DFT results

formula & symmetry & system & method & remark & result & measured \\
\hline
SnLa$_2$N & R$\bar{3}$m & on the lattice of Y2SnN & WC & - & electronic DOS in a window of about ±0.2 eV centered on the Fermi energy 0.615 states/eV per atom; average Fermi velocity 3.938 10⁵ m/s & - \\
ZnNiSb2 & P-3m1 & on the lattice of AuNiSb2 & r²SCAN & - & average nearest-neighbor distance 2.664 Å; mean bond length between the Zn site and its 8 nearest neighbours 2.843 Å & - \\
K2HfH6 & P-62m & +0.5% biaxial strain in the (0001) plane & GGA-PBEsol & - & strain energy per atom 0.173 meV per atom; mean in-plane stress σ$_∥$ (positive = tensile) 0.449 GPa & - \\
HfRuCuSi2 & I-4m2 & +2.25% biaxial strain in the (001) plane, other dimensions held & SCAN & - & electronic DOS in a window of about ±0.2 eV centered on the Fermi energy 0.640 states/eV per atom & - \\
HgCd$_4$S$_5$ & R3m & - & optB88-vdW & - & volume 26.0 A^3/atom & - \\
In2Ge2Ga2Te5Se & Amm2 & - & WC & doubtful: it includes the strain energy of another functional's geometry & E$_f$ -0.22 eV/atom & - \\
Sn$_3$SeS$_5$ & R3 & - & HSE06+D3(BJ) & - & computed bandgap energy 1.97 eV & - \\
SnNi$_2$Zr$_2$ & Cmmm & - & DFT-LDA & - & lowest optical phonon frequency at Γ (imaginary shown as negative) 93.39 cm-1 & - \\
delafossite YCuO2 & R-3m & -1% biaxial strain in the (11-20) plane & HSE & - & computed bandgap energy 3.86 eV & unstrained YCuO2 (phase not stated): optical gap 3.5 eV \\
W3MoSO7 & Pm & - & DFT-LDA & - & computed bandgap energy 0.54 eV & - \\
HfPdNiGa & F-43m & - & HSE & - & computed bandgap energy 0.00 eV & - \\
WSi$_3$C$_4$ & Amm2 & -1.5% biaxial strain in the (001) plane & HSE12s & - & electronic DOS in a window of about ±0.2 eV centered on the Fermi energy 0.137 states/eV per atom; strain energy per atom 6.270 meV per atom; mean in-plane stress σ$_∥$ (positive = tensile) -6.225 GPa & - \\